Calculated properties

[PBEsol+D3(BJ)] rhombohedral CaMgAsCl (R-3m, No. 166), at 6 GPa (remark: without LO-TO splitting): highest zone-center phonon frequency = 324 cm⁻¹
[MACE-MPA-0+D3(BJ) (machine-learned potential)] Cs3RbAs4H4 (P1), at 3 GPa: volume = 22.7 Å³ per atom